At the PBEsol level, Zn₂VSe₄ in I-4 shows a net magnetic moment μ of 0.14 μB/atom.
At the PBEsol+DMFT level, Co6AlGa in P4/nmm (2 + 2 superlattice) shows a long-time d-shell moment in the paramagnet (maximum over sites) of 0.887 Bohr magnetons, a largest equal-time local magnetic moment of any d shell of 1.616 Bohr magnetons and a QP mass enhancement of 2.097.
At the OFR2 level, TaPd₅ in C2/m shows a N(E) within ~0.4 eV of EF of 0.560 states/eV per atom.
According to PET-OMat-S (machine-learned potential), HfNi₄Hg in F-43m has an enthalpy of formation of -0.33 eV atom⁻¹.
At the r2SCAN level, CuSiAsS in R3m shows a crystallographic density Dx of 4.338 g/cm3, an average nearest-neighbor distance of 2.217 Å, a cell parameter a of 3.773 Å, a unit-cell parameter c of 18.50 Å and a mean nearest-neighbour (NN) distance of silicon for a coordination number of 4 of 2.330 Å.
Measurements on Lu2O3 (C, Ia-3) find a refractive index of 1.927 (at 589 nm). According to HSE06+BSE, A-type Lu2O3 in P-3m1 has a BSE refractive index at 589 nm of 2.180.
According to r2SCAN, Fe₆ScAlN in P4mm (1/1 superlattice) (remark: doubtful: it includes the strain energy of another functional's geometry) has an enthalpy of formation of -0.04 eV atom⁻¹.
At the HSE06 level, half-Heusler TmPtSb (remark: doubtful: the run may have ended in a false, metastable or unconverged electronic or spin state) shows a N(E) within ~0.4 eV of EF of 1.472 states/eV per atom, a spin polarisation in the vicinity of the Fermi level of -91.82 % and a maximum spin magnetic moment on a single atom of 1.820 Bohr magnetons.
According to LDA, GeSiC in I-4m2 has a N(E) within ~0.4 eV of EF of 0.144 states/eV per atom.
According to PET-OMAD-S (machine-learned potential), Cu4Ge2Se3S3 in Pmm2 (2 + 2 superlattice) has a mean atomic volume of 19.5 Å^3/atom.
According to PBEsol, InAlPSb in P-4m2 has a mean atomic volume of 27.0 Å^3/atom.
According to PET-OMat-S (machine-learned potential), Co3Pt in Pmmn has a compression modulus of 112 GPa.